Crystal & Case & Theory & Remark & Initial-state Ga 1s core-level binding energy shift relative to the Ga average in the defect-free film [eV] & Defect-induced initial-state shift in the Ga 1s binding energy of the same atom [eV] \\
\hline
non-crystalline InGaZnO4 & Ga atom (bonded to 4 O; 3.31 Å from the defect) at an O vacancy (charge +2; the missing O was bonded to 1 In, 1 Ga and 1 Zn; nearest metals Ga at 2.3 Å, In at 2.5 Å, Zn at 2.7 Å, Ga at 2.7 Å and Ga at 3.2 Å) & r2SCAN meta-GGA & not checked against measurements; a learned potential made the glass; without the cell's charged background, about 0.2 eV higher per unit of positive charge; with the core hole its sign may differ & 0.36 & 0.32 \\